Simulation summary

- CoAl2O4 [Fd-3m], (100) surface: r²SCAN+rVV10 semilocal electron affinity 2.46 eV, semilocal ionisation energy 4.73 eV
- Ba2CaWO6 [I4/m], (001) surface: r2SCAN (remark: from the mean of two faces 1.1 eV apart; about 1.4 eV less on a face of like energy) semilocal electron affinity 1.76 eV, semilocal ionisation energy 5.16 eV
- β-CuGaO2, (100)-oriented surface: r2SCAN semilocal electron affinity 4.52 eV, semilocal ionisation energy 5.07 eV
- CaIrO3-type Al2O3 [Cmcm], (011)-oriented surface: r²SCAN+rVV10 (remark: about 1.9 eV less on a face of like energy; a learned potential puts a cut that couldn't be used 0.32 J/m² lower; the crystal distorts in a learned potential) semilocal electron affinity 3.01 eV, semilocal ionisation energy 8.60 eV; vs lab value: Al2O3 (phase not stated): electron affinity 1.92 eV